Computed values

[DFT-r2SCAN] TiCoRuAl (F4̄3m): shear modulus = 136 GPa, Young's modulus = 336 GPa
[DFT-HSE06] C₄N₆ (Cmce): calculated band gap = 3.10 eV